DFT results

low-density a-InGaZnO4 (ρ = 4.75 g/cm³), O atom (neighbours Ga at 1.82 Å (which has 4 O), In at 2.10 Å (5 O), In at 2.13 Å (6 O)), defect-free quenched configuration #2 by LAK ΔSCF on r2SCAN geometries (remark: not checked against measurements; a learned potential made the glass) -> O 1s core-level binding energy shift relative to the O average in the defect-free film -0.17 eV
TiN(001)/a-HfO2/TiN(001) stack with 5.2 extra O atoms per nm², O atom (bonded to 1 B at 1.42 Å, 1 Ti at 2.06 Å and 1 Hf at 2.12 Å; bonded to the added B; 1.9 Å into the amorphous HfO2 from the electrode's outer plane) at interstitial B (2.4 Å into the amorphous HfO2 from the electrode's outer plane) in a stack by PBEsol ΔSCF on r2SCAN geometries (remark: atoms' shifts narrowly missed their lab check; one small model of the interface; the stack has a lower, rebuilt form; includes a wider rearrangement of the stack; the oxide's binding energies are probably too high) -> O 1s XPS peak position in binding energy (EF = 0, calibrated to one measured peak) 531.64 eV
O in place of one Sc atom 4.9 Å below the Al/Sc-terminated Al3Sc(111) surface, O relaxes off the site by rev-vdW-DF2 -> O height above the topmost atoms of the clean surface -6.77 angstrom, shift of O from its lattice site 1.85 angstrom, nearest-neighbor O–Al distance 1.81 angstrom, Bader effective charge of O -1.77 e, maximum host-atom displacement Δr_max 0.12 angstrom
bare Al0.5Ga0.5As(110) surface, reaction PH3(g) → PH2* + H* (dissociative adsorption; PH2 goes to the Ga atom and H to the As atom) at two bonded surface atoms (bare Ga and bare As), surface supercell of 1.36 nm² by RPBE//r2SCAN+rVV10 (remark: r2SCAN+rVV10 missed its lab check on barriers; one random arrangement of the alloy) -> forward reaction barrier from the adsorbed state 1.36 eV, transition state energy with respect to the isolated reactants 1.16 eV, reverse barrier 1.11 eV